Simulation summary

crystal & space group & theory & calculated band gap [eV] \\
\hline
Na2SnO3 (sodium stannate) & #15 & TASK & 3.90 \\